Calculated properties

Within r²SCAN molecular dynamics, the recoil ejection of F from the surface of reconstruction of clean monoclinic HfO2(001) in which 2 F were then put in place of O at 8.5 per nm² (kick along the outward normal to the F atom, which has 3 F-Hf bonds to the surface and lies 2.54 Å below the highest atom, 1.06 nm² cell at 0 K, one trajectory after a recoil of 16.88 eV) is found to have a local moment μ_F (within atomic spheres, t = 4.15 fs) of 0.00 μB, a local moment μ_F (within atomic spheres, t = 8.45 fs) of 0.00 μB, a local moment μ_F (within atomic spheres, t = 12.41 fs) of 0.00 μB, a local moment μ_F (within atomic spheres, t = 18.17 fs) of 0.00 μB, a local moment μ_F (within atomic spheres, t = 26.01 fs) of 0.00 μB and a local moment μ_F (within atomic spheres, t = 34.91 fs) of 0.00 μB.

The recoil ejection of F from the surface of initially bare Ge(100), with buckled dimers (p(2×2)), then modified (added F: 9.4 per nm²) (kick along the outward normal to the F atom, which has 1 F-Ge bond to the surface and is outermost, 1.28 nm² cell at 0 K, one trajectory after a recoil of 5.41 eV) was studied in r²SCAN molecular dynamics, where its local moment μ_F (within atomic spheres, t = 7.73 fs) equals 0.00 μB, its local moment μ_F (within atomic spheres, t = 17.74 fs) equals 0.00 μB, its local moment μ_F (within atomic spheres, t = 31.65 fs) equals 0.52 μB, its local moment μ_F (within atomic spheres, t = 46.77 fs) equals 0.60 μB and its local moment μ_F (within atomic spheres, t = 69.65 fs) equals 0.62 μB.